Calculated properties

Q: What does r2SCAN meta-GGA give for interstitial O in amorphous InGaZnO4 of low density (5.53 g/cm³) (at a site where it rests at charge 0 as a peroxide ion, with O bonded to Zn at 1.96 Å, In at 2.13 Å, and O bonded to In at 2.18 Å, In at 2.24 Å, In at 2.33 Å) (remark: a learned potential made the glass; not checked against measurements, and a related check on crystals missed; one site in one model; includes a lasting rearrangement of the glass)?
A: The ε(0/2−) − E_v is 0.76 eV.

Q: What does r2SCAN+rVV10 give for XeF2 adsorbed on bare α-quartz SiO2(0001), closed by siloxane bridges (coverage 0.70 per nm², intact)?
A: The sum of the net atomic Bader charges over the adsorbate is 0.00 e and the vacuum-level change caused by the adsorbate is 0.02 eV.